Simulation summary

Calculations on Ag2Cu (P63/mmc) (on the lattice of Pt2Cu) with DFT (r2SCAN) yield a density of states within about 0.2 eV of the Fermi energy of 0.249 states/eV per atom, an unscreened plasma energy averaged over polarisation directions of 9.167 eV, an ωp (basal plane) of 9.223 eV, an intraband plasma frequency ωp (E ∥ c) of 9.054 eV, a ρ0λ averaged over transport directions of 7.932 10⁻¹⁶ Ω m² and a basal-plane resistivity scaling figure of merit (ρ0λ) of 7.730 10⁻¹⁶ Ω m².

Calculations on HfRhNiCu (Pmmm) (+0.8% (001) biaxial strain) with DFT-PBEsol yield a density of states within about 0.2 eV of the Fermi energy of 0.279 states/eV per atom, an avg. Fermi velocity vF of 2.991 10⁵ m/s, a strain energy of 1.675 meV per atom and an average in-plane stress (tensile positive) of 2.403 GPa.

Calculations on Mg3Y (Pm-3m) with HSE12 yield a density of states within about 0.2 eV of the Fermi energy of 0.613 states/eV per atom and an avg. Fermi velocity vF of 6.464 10⁵ m/s.

Calculations on Zr5Ru3 (P4/mmm) with DFT (LDA) yield a density of states within about 0.2 eV of the Fermi energy of 0.701 states/eV per atom.

With WC, we obtain for GaSiSb (P-3m1) a density of states within about 0.2 eV of the Fermi energy of 0.070 states/eV per atom.

Calculations on ZrAl2 (P6/mmm) with TM yield a density of states within about 0.2 eV of the Fermi energy of 0.385 states/eV per atom and an avg. Fermi velocity vF of 6.399 10⁵ m/s.

Calculations on Ni2PdS4 (Cmmm) (pressurized to 3 GPa) with DFT (LDA) yield a density of states within about 0.2 eV of the Fermi energy of 0.565 states/eV per atom.

Calculations on TiWTaC3 (Imm2) with DFT (LDA) yield a density of states within about 0.2 eV of the Fermi energy of 0.348 states/eV per atom.